DFT results

## orthorhombic BiSbSe3 (space group Pnma), scheme: MBD-FI, parts: layers
HSE06+TS (on r2SCAN+D4's structures) results
interlayer binding energy at the HSE06+TS level: 17.5 meV Å⁻²

## I7Sc6TaTe7 (space group R32), scheme: MBD-FI, parts: layers
HSE06+TS (on r2SCAN+D4's structures) results
interlayer binding energy at the HSE06+TS level: 16.4 meV Å⁻²

## GaO (space group P63/mmc), scheme: MBD-FI, parts: layers
HSE06+TS results
interlayer binding energy at the HSE06+TS level: 44.1 meV Å⁻²

## titanium telluride Ti3Te7 (space group Pmmn), scheme: MBD-FI, parts: layers
HSE06+TS (on r2SCAN+D4's structures) results
interlayer binding energy at the HSE06+TS level: 32.6 meV Å⁻²

## Ca8(HTe)(OH)15 (space group Cm), scheme: MBD-FI, parts: layers
HSE06+TS (on r2SCAN+rVV10's structures) results
interlayer binding energy at the HSE06+TS level: 30.6 meV Å⁻²

## AsS2SbSe (space group P21/c), scheme: MBD-FI, parts: layers
HSE06+TS (on r2SCAN+D4's structures) results
interlayer binding energy at the HSE06+TS level: 17.0 meV Å⁻²

## Co2TaSbO6 (space group P-3), scheme: MBD-FI, parts: layers
HSE06+TS (on r2SCAN+U+rVV10's structures) results
interlayer binding energy at the HSE06+TS level: 23.6 meV Å⁻²

## ordered PbSnSe1.8S0.2 (space group Cm), scheme: MBD-FI, parts: layers
HSE06+TS results
interlayer binding energy at the HSE06+TS level: 28.6 meV Å⁻²